Simulation summary

hydroxylated wz-ZnO(0001) (5.6 μ-OH nm⁻²), surface Zn atom (bonded to 3 O, and to O of the adsorbate; 1.3 Å below the adsorbate-free surface's top heavy atom; one of 2 alike) beside the adsorbed product of the step OH* + tBuOH → OtBu* + H2O, coverage 0.92 per nm²
functional: PBEsol ΔSCF on r2SCAN+rVV10 geometries
remark: the slab has an unscreened polarization field; the slab's own field lowers the top's lines by roughly 0.2 eV against the substrate's; its calibration, in a metal, may not carry over; the product may have lower forms
Zn 2p3/2 BE (vs. E_vac of the adsorbate-free surface, one-point calibration to experiment): 1024.27 eV